First-principles data

Formula & Symmetry & Case & Method & Remark & Result \\
\hline
K2(N3)Br & R-3m & - & hybrid DFT (HSE06) & - & calculated minimum vertical gap between the valence and conduction bands 5.26 eV; calculated density 2.08 g/cm^3; ΔE vs. competing phases 11 meV per atom \\
Ca3PdP2 & Pnma & - & DD-RSH-CAM with spin-orbit coupling & - & calculated electronic band gap 0.73 eV \\
Ag16InGa8Al7Se32 & I-4 & - & HSEsol & - & E_form -0.64 eV per atom \\
BaPt2SnBi & P21/m & - & r2SCAN+rVV10 & - & bulk modulus B_0 90 GPa \\
Sr7MnSn8F48 & Fm-3m & - & r2SCAN0 & the magnetic order is undecided & site magnetic moment (max.) 4.40 μ_B; spontaneous magnetization 0.05 T \\
Cu3VO6 & Cmc21 & - & r2SCAN+U+rVV10 & - & calculated electronic band gap 0.99 eV \\
MgMo3S4 & P-1 & neutral sulfur-site vacancy & DFT (r2SCAN) & - & change in net magnetic moment per vacancy 0.00 μ_B \\
Ca8La8Co7PdNb8O48 & P1 & - & r2SCAN+U & - & elastic shear modulus 64 GPa; Young's modulus (Y) 168 GPa \\